Computed values

HSE06 gives In2O6SnZn (R3) a unit-cell parameter a of 5.398 angstrom, a unit-cell parameter c of 14.38 angstrom, a D_calc of 7.001 g cm⁻³ and an average nearest-neighbor distance ⟨d_NN⟩ of 2.054 angstrom.